DFT results

Task: estimate the transition-state theory with Eckart tunneling on ωB97M-V//ωB97X-D3(BJ) result for the gas-phase ligand exchange WF6 + Al(CH3)3 → W(CH3)F5 + Al(CH3)2F (remark: not checked against measurements).
Answer: log10 per-collision reaction probability (HPL, 100 °C) -8.8, log10 per-collision reaction probability (HPL, 200 °C) -8.1, log10 per-collision reaction probability (HPL, 300 °C) -7.6 and log10 per-collision reaction probability (HPL, 400 °C) -7.2

Task: estimate the GGA-PBEsol result for polar orthorhombic (Pca21) HfO2 with Sm on 6.25% of the cation sites and compensating vacancies on 1.56% of the O sites (stress-free, one quasi-random Hf30Sm2O63 cell, uniform polarization reversal through the tetragonal structure) (remark: the same calculation in r2SCAN+rVV10 missed its lab check; the tetragonal structure is distorted; real films switch at far lower fields).
Answer: intrinsic coercive field from max. dE/dP along the path, forward switching 15.2 MV/cm and intrinsic coercive field for backward switching, from the steepest slope of the energy path 10.8 MV/cm

Task: estimate the r2SCAN+rVV10 result for Sn-doped Pbcn Hf0.5Zr0.5O2 (6.25 cat.% Sn) (fully relaxed, single Hf15Zr15Sn2O64 SQS).
Answer: average Bader charge per Sn atom 2.62 e, average Bader charge per Hf atom 2.74 e, average Bader charge per Zr atom 2.71 e and average Bader charge per O atom -1.36 e

Task: estimate the HSE result for a P(C) center in 4H-silicon carbide (P63mc) (Wyckoff 2a site, 4-fold coordinated by Si, mean neighbour distance 1.89 Å).
Answer: nearest-neighbour P–Si distance, charge state 0 2.15 angstrom and Δr(P) from the lattice site, q = 0 0.01 angstrom

Task: estimate the PBEsol ΔSCF on r2SCAN+rVV10 geometries result for a surface Si atom (bonded to 3 Co and 3 Si, and to F of the adsorbate; level with the adsorbate-free surface's top heavy atom) beside reacted SF6 (split into F3S (on Co) and 3 × F (on Si)) on adsorbate-free (111) surface of CoSi2 with Si/Co/Si as its top three atomic layers (θ = 0.91 nm⁻²) (remark: its lab check passed, but had no case like this; other products may be lower).
Answer: binding energy of the Si 2p3/2 photoemission line (zero at the Fermi level, calibrated using one measured line) 100.29 eV and Si 2p3/2 BE shift from the substrate signal 0.71 eV

Q: What does r²SCAN give for O-vacancy defect near the interface of an amorphous SiO2 film on amorphous InGaZnO4 (1.2 Å into the amorphous InGaZnO4 from interface 2, site bonded to 3 In, E_F at the VBM of amorphous InGaZnO4, vs. O2 molecules) (remark: one site in one model; includes a wider rearrangement of the stack; not converged with the cell's size; a lower structure may be missing; not checked against measurements)?
A: The ΔH_f (q = +2) is 0.95 eV.

Q: What does PBE0-D3(BJ)//ωB97X-D3(BJ) give for the gas-phase dissociation Ga(NMe3) → Ga + NMe3 (remark: not checked against measurements)?
A: The ΔE_diss(0 K) is 0.55 eV.

Task: estimate the TASK on r2SCAN+rVV10 geometries result for a polar Pca2_1 HfO2(001) slab between the (111) faces of two silver electrodes shorted together (8-cation-layer monodomain film, abrupt interfaces, face-centered cubic silver strained to match, cubic fluorite as the polarization reference) (remark: not checked against measurements).
Answer: E_⊥ in the film (normal to the film plane, negative if opposing P) -2.1 MV/cm

Task: estimate the r²SCAN result for a Mo(Be) center in alpha-beryllium oxide (remark: the spin is unsure).
Answer: Mo site-projected magnetic moment inside the PAW augmentation sphere, defect charge +3 0.81 μ_B, Mo site-projected magnetic moment inside the PAW augmentation sphere, defect charge +2 1.65 μ_B, Mo site-projected magnetic moment inside the PAW augmentation sphere, defect charge -1 3.74 μ_B, Mo site-projected magnetic moment inside the PAW augmentation sphere, defect charge -2 1.36 μ_B and Mo site-projected magnetic moment inside the PAW augmentation sphere, defect charge -3 0.75 μ_B

Q: What does r²SCAN give for the Σ21(541)[-111] STGB in fcc Au (remark: may depend on the cell's size)?
A: The distance from the center of the largest interstitial hole to the nearest nucleus is 2.19 angstrom.

Q: What does transition-state theory on r2SCAN+rVV10 give for the reaction Ge-O + HF → Ge-F + H-O of one molecule with one Ge-O bond in GeO2 in non-crystalline form (at one 1.76 Å bond picked as typical, with the attacked Ge bonded to O at 1.74, O at 1.76, O at 1.76 and O at 1.77 Å, and the leaving O to 2 Ge at an angle of 126° to the bond) (remark: not checked against measurements; a learned potential made the glass; the attacked bond doesn't fully break; no tunnelling or back reaction)?
A: The log10(A/s⁻¹) at 900 °C (ZPE term included in A) is 12.4.

Q: What does r2SCAN+rVV10 give for a cluster of 6 Ir atoms on the clean β-Si3N4(0001) surface (most stable structure that is 3D or stands on the surface) (remark: the surface is metastable, as it has a lower form)?
A: The minimum Ir–Ir distance within the cluster is 2.34 angstrom, the shortest adsorbate–N(surface) distance is 1.93 angstrom, the net Bader charge of the cluster is -0.93 e, the Σm_Hirshfeld over the cluster atoms (spin only) is 1.9 μ_B and the adhesion energy of the cluster to the support, without cluster relaxation energy (positive = attractive) is 18.42 eV.

Q: What does HSE06 on r2SCAN+rVV10 geometries give for t-ZrO2 (space group P42/nmc) with 3.12% Ca on cation sites, 1.56% compensating V_O and 1.56% uncompensated V_O, each per O site (fully relaxed, single Zr31CaO62 SQS) (remark: not checked against measurements)?
A: The shift of the highest occupied level from its position in the polar Pca2_1 phase, using anion alignment is 0.68 eV and the ΔE_C relative to the polar Pca21 phase (aligned at the anions) is 0.55 eV.

Q: What does transition-state theory on HSE06-D3(BJ)//r2SCAN+rVV10 give for the reaction Ge2H6(g) → GeH3* + GeH3* (dissociative adsorption; the two halves go to facing atoms of two dimer rows) at whichever two nearby dimer atoms give the lowest path (bare Si and bare Si) on biaxially strained (−3.0%) clean Si(001)-(2×1) (periodic surface cell, 2.22 nm²) (remark: r2SCAN+rVV10 missed its lab check on barriers; a state with two lone dangling bonds may have a lower, spin-polarized form)?
A: The log10(k/s⁻¹) from the adsorbed state at 800 °C is 9.6 and the log10(k/s⁻¹) from the adsorbed state at 1000 °C is 10.1.

Q: What does ωB97M-V//r2SCAN+rVV10 give for acetic acid adsorbed on hydroxylated monoclinic HfO2(-111), with 2.3 terminal OH and 2.3 bridging OH per nm² (coverage 0.76 per nm², reacted: split into C2H3O2 (on Hf) and H (on O), 1 O-H bond opened) (remark: not checked against measurements; other products may be lower)?
A: The adsorption energy of the reacted state relative to the gas-phase molecule (negative if exothermic) is -2.57 eV.

Task: estimate the r2SCAN+rVV10 on rescaled rev-vdW-DF2 geometries result for C_Sc in ScSi(010) (Sc-terminated, top-plane site) (axes c < a < b, C relaxes off the site) (remark: the same calculation in rev-vdW-DF2 missed its lab check on pure metals; reference state: run without spin, though it may be magnetic; reference state: metastable, as the impurity lies lower away from the site).
Answer: impurity segregation energy, E(this site) − E(same site type 4.8 Å deep) -1.45 eV

Task: estimate the LAK on r2SCAN geometries result for an O atom (neighbours Zn at 1.93 Å (which has 4 O), Zn at 2.11 Å (4 O), In at 2.18 Å (5 O), In at 2.33 Å (5 O); 2.49 Å from the defect) at an O vacancy (charge +2; the missing O was bonded to 1 In and 3 Zn; nearest metals Zn at 2.2 Å, In at 2.3 Å, Zn at 2.5 Å, Zn at 2.5 Å and Zn at 3.4 Å) in amorphous In-Ga-Zn oxide (In:Ga:Zn = 3:1:2) (remark: such values missed their lab check; a learned potential made the glass).
Answer: ¹⁷O C_Q 2.36 MHz and quadrupolar asymmetry 0.64

Task: estimate the r²SCAN result for an unsaturated Ga bond with As_2O back-bonds near the interface of Al2O3 on cation-terminated In0.5Ga0.5As(001) (0.5 Å into the In0.5Ga0.5As from interface 2, the lower cation-terminated (001) face of In0.5Ga0.5As against Al2O3, total charge 0, reaction: Ga-H + H′2 → Ga-H′ + HH′) (remark: one path at one site in one model; not checked against measurements).
Answer: reverse barrier 0.72 eV

Task: estimate the B2GP-PLYP-D3(BJ)//ωB97X-D3(BJ) result for the gas-phase ion-pair formation e⁻ + ClNO2 → ClNO⁺ (as loosely held pieces) + O⁻ + e⁻ (remark: not checked against measurements).
Answer: reaction threshold energy from thermochemistry at 0 K 12.05 eV

Task: estimate the LAK on r2SCAN geometries result for an In atom (bonded to 6 O; 3.18 Å from the defect) at an O vacancy (charge 0; the missing O was bonded to 2 In and 1 Zn; nearest metals In at 1.4 Å, In at 2.1 Å, Zn at 2.2 Å, In at 3.2 Å and Zn at 3.3 Å) in non-crystalline In–Ga–Zn oxide with [In]:[Ga]:[Zn] = 5:1:3 (remark: such values missed their lab check, which had only other elements; a learned potential made the glass).
Answer: ¹¹⁵In quadrupole coupling C_Q (eQV_zz/h) -87 MHz

Q: What does r2SCAN-D4//ωB97X-D3(BJ) give for the electron-induced loss of a singly charged chlorine cation from gas-phase GeCl(NH2)3 leaving neutral Ge(NH2)3 and 2 free electrons (remark: not checked against measurements)?
A: The reaction threshold energy from thermochemistry at 0 K is 17.17 eV.

Q: What does r2SCAN-D4//ωB97X-D3(BJ) give for the gas-phase dissociative electron attachment e⁻ + Nb(NEt2) → Nb + NEt2⁻ (remark: not checked against measurements)?
A: The reaction threshold energy from thermochemistry at 0 K is 2.69 eV.

Q: What does ωB97X-D3(BJ) give for the gas-phase reaction Hf(CH3O)(MeCp)2(CH3) + cyclo[OSiH2OSiH2] → Hf(OSiH2OSiH2CH3)(CH3O)(MeCp)2 (second reactant: a molecular model of a siloxane ring of two Si; surface modeled: silica)?
A: The Hf···C distance for the cleaved bond in the product is 4.39 angstrom, the Mayer bond order of the broken Hf-C bond in the product is 0.00, the Hf–O internuclear separation for the product's new bond is 2.00 angstrom, the Mayer bond order (MBO) of the newly formed Hf–O bond in the product is 0.87, the Si–C internuclear separation for the product's new bond is 1.86 angstrom and the Mayer bond order (MBO) of the newly formed Si–C bond in the product is 1.11.

Task: estimate the r²SCAN result for an O atom (bonded to 1 In and 2 Ga; 1.86 Å from the defect) at interstitial H (charge +1; as a hydroxyl; nearest metals Ga at 2.4 Å, Ga at 2.6 Å, In at 2.7 Å, In at 2.8 Å and In at 2.8 Å) in am-InGaZnO4 (remark: such values missed their lab check; a learned potential made the glass).
Answer: ¹⁷O C_Q 4.92 MHz and quadrupolar asymmetry 0.59

Q: What does optB88-vdW//rev-vdW-DF2 give for the I-elimination step SiI3OCH(CH2N(CH3)2)(CH3)(ad) → SiI2OCH(CH2N(CH3)2)(CH3)(ad) + I(ad) on the Ni/Si termination of NiSi(111) (remark: the same calculation in rev-vdW-DF2 missed its lab check; it probably has a faster way to split)?
A: The forward activation barrier from the adsorbed reactant is 0.26 eV and the transition-state energy relative to the gas-phase reactant is -1.67 eV.

Task: estimate the RPBE//rev-vdW-DF2 result for the reaction cyclo[CH2CH2CHCHCH]* → CpH* + H* on Ni-terminated δ-Ni2Si(100) (axes b < a < c) (remark: not checked against measurements).
Answer: reaction energy at infinite separation of the adsorbed species -0.23 eV

Q: What does HSE06 on r2SCAN geometries give for an H atom (of a hydroxyl; nearest O at 0.972 and 2.16 Å; its O has Ga at 1.90 Å (which has 3 O), In at 2.09 Å (6 O)) at interstitial H (charge -1; as a hydroxyl; nearest metals Ga at 2.5 Å, In at 2.6 Å, In at 2.9 Å, Ga at 3.0 Å and In at 3.1 Å) in amorphous ternary oxide containing indium and gallium in a mole ratio of 3 to 1 (remark: such values missed their lab check, which had only other elements; a learned potential made the glass; metals trap two of the electrons, and in HSE06 such forms are almost never as stable as charge +1)?
A: The C_Q(²H) is 0.278 MHz and the quadrupolar asymmetry is 0.06.

Task: estimate the r²SCAN result for interstitial H in rhombohedral LaAlO3 (R-3c) (charge +1, C1 symmetry).
Answer: bond length r(H–O) in the defect centre 0.981 angstrom, H···A distance (A = nearest acceptor faced by the defect H, here O) 1.721 angstrom and net spin magnetic moment 0 μ_B

Task: estimate the ωB97M-V//ωB97X-D3(BJ) result for the gas-phase dissociation YCl2(OMe)⁻ → YCl(OMe)⁻ + Cl (remark: not checked against measurements).
Answer: energy of dissociation at 0 K 5.23 eV

Task: estimate the r2SCAN+rVV10 result for an N atom (bonded to 3 Si, and to Ir of the surface) of intact adsorbed trisilylamine on (111) surface of iridium with 25% of its fcc hollows occupied by oxygen in a 2×2 superstructure (θ = 0.98 nm⁻²) (remark: at best metastable, as a reacted form is lower).
Answer: d(N–Si) 1.81 angstrom, distance from adsorbate N to the bonded surface Ir atom 2.37 angstrom and height above the topmost non-hydrogen atom of the adsorbate-free surface 1.3 angstrom

Task: estimate the DD-RSH-CAM result for a F(S) center in 2H-molybdenum disulphide (remark: this method missed its lab check on levels).
Answer: ZPL energy for electron capture by the +1 charge state 0.98 eV, lattice reorganization energy λ (e⁻ capture, initial q = +1) 0.35 eV, mean phonon energy ħω for electron capture at q = +1 22 meV, lower limit on the Huang–Rhys factor for electron capture by a center of charge +1 16.1, classical electron capture barrier for charge state +1 0.27 eV and emission maximum assuming radiative electron capture by a center of charge +1 0.62 eV

Task: estimate the rev-vdW-DF2//r2SCAN+rVV10 result for the reaction O-H* + Ru(EtCp)(NC4H4) → O-Ru(EtCp)* + pyrrole (Ru(EtCp)(NC4H4) = (ethylcyclopentadienyl)(pyrrolyl)ruthenium) at a full inhibitor layer of (dimethylamino)trimethylsilane (bound by SiMe3(NMe2) + H* → SiC3H9* + C2H7N; 0.7 per nm²) on methyl-functionalized amorphous SiO2 (model of SiOCH) with 2.8 Si-CH3/nm² and 1.4 OH/nm² (simulation cell cross-section 1.45 nm²) (remark: not checked against measurements; from a constrained structure, not a true saddle; one patch of a glass that a learned potential made; the slab may have a lower form; the true top may be higher).
Answer: saddle-point energy relative to the isolated reactants 0.51 eV, reaction barrier from the adsorbed state 1.12 eV and E_TS(inhibited) − E_TS(uninhibited), each at its best site 0.35 eV